Calculations on Ba<sub>2</sub>AuAg<sub>3</sub>Sn<sub>4</sub> (space group P-4m2) with PET-OMAD-S (machine-learned potential) (remark: without LO-TO splitting) yield a top zone-centre optical mode of 156 cm-1. Calculations on Ba<sub>2</sub>FeBiO<sub>6</sub> (space group Fm-3m) with r²SCAN (remark: not the ground state; doubtful) yield an average nearest-neighbor distance ⟨d<sub>NN</sub>⟩ of 2.148 Å. With PET-OMat-S (machine-learned potential), we obtain for GeTe<sub>2</sub> (space group Pa-3) an isotropic shear modulus μ (Hill approximation) of 9.12 GPa, an E<sub>Hill</sub> of 24.95 GPa, an elastic constant C<sub>11</sub> of 44.11 GPa, an elastic constant C<sub>12</sub> of 24.95 GPa, an elastic constant C<sub>44</sub> of 8.83 GPa and a Poisson's ratio (Hill) of 0.367. Calculations on CuPTe3 (space group Cmc21) with HSE yield a formation energy per atom of 0.1 eV/atom. Calculations on Sr3Sb2P (space group P-62m) (+3.6% shear strain between [1-100] and [11-20]) with GAM yield an elastic strain energy of 2.538 meV per atom and a shearing stress of 0.626 GPa. Calculations on SbAl7P2As6 (space group Pm) with r²SCAN yield a formation energy per atom of -0.5 eV/atom. With AM05, we obtain for CaScCu2Ge2 (space group P-3m1) (remark: doubtful: it includes the strain energy of another functional's geometry) a formation energy per atom of -0.6 eV/atom. Calculations on Nb<sub>2</sub>Pt<sub>2</sub>S<sub>6</sub>TeSe (space group Cm) with GGA-PBEsol yield a formation energy per atom of -0.6 eV/atom.